{"formula": "BeCd2ZnTe4", "sg": "R3m", "xc": "PET-OMAD-S (machine-learned potential)", "K_0 [GPa]": 45}
{"formula": "AgAlS2", "sg": "P3m1", "case": "strained +2.25% in shear between [0001] and [11-20]", "xc": "PBEsol+D3(BJ)", "E_strained − E_unstrained [meV/atom]": 0.362, "τ [GPa]": 0.297}
{"formula": "Na2CdGeS4", "sg": "I-4", "xc": "HSE06", "lowest zone-center optical phonon frequency (negative if imaginary) [cm⁻¹]": 72.95}
{"formula": "HfTa2Al4", "sg": "I4/mmm", "xc": "r²SCAN", "remark": "doubtful: the average over energy may be far from the value at the Fermi level itself, and can even change the other way", "near-Fermi-level density of states (DOS, window half-width ≈ 0.2 eV) [states/eV per atom]": 0.301}